Q: What does PBEsol give for Hg2STe [P3m1] (+2% biaxial strain in the (0001) plane)?
A: The total energy per atom referenced to zero strain is 5.151 meV/atom and the mean in-plane stress (negative in compression) is 1.486 GPa.

Q: What does PET-OMAD-S (machine-learned potential) give for SnBiSbSe4 [I-4m2]?
A: The volume per atom is 27.4 Å³/atom.

Task: estimate the PBE+D3(BJ) result for Ti2CO2 [I-4m2] (+1.2% biaxial strain in the (110) plane).
Answer: total energy per atom referenced to zero strain 0.836 meV/atom and mean in-plane stress (negative in compression) 1.055 GPa

Task: estimate the HSE06@PBE result for GeSi3O8 [Fmm2].
Answer: calculated VBM–CBM gap 6.71 eV